formula  symmetry  functional  result
Sr2Au7Ga12  P-3  r²SCAN  cell volume per atom 20 Å^3/atom
Mg5SrZn3  Cmcm  r²SCAN  ω_p 4.26 eV; rms band velocity at the Fermi level 6.64 ×10⁵ m/s; product of resistivity and mean free path 19.3 ×10⁻¹⁶ Ω m²; lowest Drude plasma frequency 3.60 eV; ω_p,max 5.11 eV; ρ_0λ along the best axis 14.0 ×10⁻¹⁶ Ω m²
HfLa2Pt2Sc  Ibam  r²SCAN  unscreened intraband plasma energy 3.64 eV; minimum unscreened ħω_p over polarizations 3.24 eV; lowest volume plasmon energy E_p 12.16 eV; plasmonic quality factor −ε_1/ε_2 at 633 nm 0.05; total solar absorptance of an opaque surface 46 %; visible transmittance T_vis at a film thickness of 10 nm 26 %
Sc4GeSbSe2  P2/m  r²SCAN  Sb 5s orbital occupancy per atom 1.6; band center ε_5s − E_F of occupied Sb states -10.03 eV; Sb 5p orbital occupancy per atom 4.0; band center ε_5p − E_F of occupied Sb states -3.00 eV; Se 4p orbital occupancy per atom 4.8; band center ε_4p − E_F of occupied Se states -4.73 eV
F7KRb2Zn2  I4/mmm  HSE  calculated E_g^dir 7.92 eV; calculated band-gap energy (incl. SOC) 6.61 eV
Pt4Rh2Sb  C2/m  r²SCAN  reflectivity for light of wavelength 450 nm 64 %; reflectivity for light of wavelength 550 nm 69 %; reflectivity for light of wavelength 633 nm 69 %; reflectivity for light of wavelength 650 nm 69 %
VSbF5  C2/c  r²SCAN+U  nearest-neighbour Sb–F distance 2.00 Å; nearest-neighbour V–F distance 2.04 Å
As2Rh3  P-4m2  r²SCAN  Rh 4d orbital occupancy per atom 8.3; band center ε_4d − E_F of occupied Rh states -2.41 eV; As 4s orbital occupancy per atom 1.5; band center ε_4s − E_F of occupied As states -12.10 eV; As 4p orbital occupancy per atom 3.3; band center ε_4p − E_F of occupied As states -4.61 eV
BaZnTe2O7  Ama2  r²SCAN  bulk elastic modulus 88 GPa
HfMg2  I4/mmm  r²SCAN  total magnetic moment per atom 0.0 μB/atom
C24H24CuN6O8S2  P-1  r²SCAN+rVV10  V_zz at the Cu nucleus -15.7 ×10²¹ V/m²; η_Q(Cu) 0.47; magnitude of the Cu quadrupole coupling constant 83.5 MHz; position of the highest-frequency peak in the copper NQR spectrum 43.2 MHz; V_zz at the S nucleus -1.79 ×10²¹ V/m²; η_Q(S) 0.69
Cu2Pd3Y2  C2/m  r²SCAN  first-neighbor distance r(Cu–Cu) 2.42 Å; nearest-neighbour Pd–Cu distance 2.58 Å; nearest-neighbour Y–Pd distance 2.84 Å
CeMnNa2S4  Imma  r²SCAN  maximum sphere-projected spin moment 4.37 μ_B; ΔE (lowest non-altermagnetic order minus lowest altermagnetic order) -4.4 meV per magnetic atom
Al2CoHf  Cmcm  r²SCAN  V_zz at the Hf nucleus -23.3 ×10²¹ V/m²; η_Q(Hf) 0.53; magnitude of the Hf quadrupole coupling constant 1900 MHz; position of the highest-frequency peak in the hafnium NQR spectrum 395 MHz; V_zz at the Co nucleus 2.92 ×10²¹ V/m²; η_Q(Co) 0.42
FeGaPtTi  F-43m  r²SCAN  reflectivity for light of wavelength 450 nm 54 %; reflectivity for light of wavelength 550 nm 48 %; reflectivity for light of wavelength 633 nm 48 %; reflectivity for light of wavelength 650 nm 49 %
FeGa4Rh5  P4/mmm  r²SCAN  ρλ along the worst axis 69.9 ×10⁻¹⁶ Ω m²